Calculated properties

1. Co4Al (I4/m): r2SCAN meta-GGA elastic constant C11 259 GPa, elastic constant C12 128 GPa, elastic constant C13 159 GPa, elastic constant C33 240 GPa, elastic constant C44 132 GPa, elastic constant C66 109 GPa
2. Ba2Ir3O10 (C2/m): r2SCAN meta-GGA elastic constant C46 -0.9 GPa
3. YMgPt2Si2 (yttrium magnesium platinum silicide) (P-3m1): r2SCAN meta-GGA elastic constant C11 272 GPa, elastic constant C12 129 GPa, elastic constant C13 78.9 GPa, elastic constant C33 156 GPa, elastic constant C44 46.1 GPa, elastic constant C14 6.8 GPa
4. Lu3BiO3 (C2/m): r2SCAN meta-GGA elastic constant C11 176 GPa, elastic constant C12 81.8 GPa, elastic constant C13 67.4 GPa, elastic constant C22 214 GPa, elastic constant C23 89.0 GPa, elastic constant C33 157 GPa
5. Nb2Mn3Ge (niobium manganese germanide) (R-3m): r2SCAN meta-GGA elastic constant C11 266 GPa, elastic constant C12 57.0 GPa, elastic constant C13 49.0 GPa, elastic constant C33 300 GPa, elastic constant C44 101 GPa, elastic constant C14 -0.3 GPa
6. B2CsNbO6 (Pmn21): r2SCAN meta-GGA elastic constant C11 165 GPa, elastic constant C12 31.0 GPa, elastic constant C13 34.8 GPa, elastic constant C22 84.5 GPa, elastic constant C23 25.9 GPa, elastic constant C33 101 GPa
7. Sr2Rh2Cu3 (C2/m): r2SCAN meta-GGA elastic constant C46 4.2 GPa
8. AsILi6S5 (Cc): r2SCAN meta-GGA elastic constant C46 -1.0 GPa
9. SrCo2GaN (Cmcm): r2SCAN meta-GGA elastic constant C44 44.9 GPa, elastic constant C55 77.9 GPa, elastic constant C66 53.6 GPa
10. Ge2NSc2V2 (I4/mmm): r2SCAN meta-GGA elastic constant C11 212 GPa, elastic constant C12 64.0 GPa, elastic constant C13 49.9 GPa, elastic constant C33 247 GPa, elastic constant C44 57.5 GPa, elastic constant C66 87.3 GPa
11. La-Ag-In-Al compound La2Ag4InAl3 (P-4m2): r2SCAN meta-GGA elastic constant C11 118 GPa, elastic constant C12 49.0 GPa, elastic constant C13 68.7 GPa, elastic constant C33 108 GPa, elastic constant C44 40.0 GPa, elastic constant C66 28.4 GPa
12. SSe5Sn5 (C2/m): r²SCAN+rVV10 elastic constant C11 83.9 GPa, elastic constant C12 23.9 GPa, elastic constant C13 38.7 GPa, elastic constant C22 123 GPa, elastic constant C23 21.1 GPa, elastic constant C33 87.8 GPa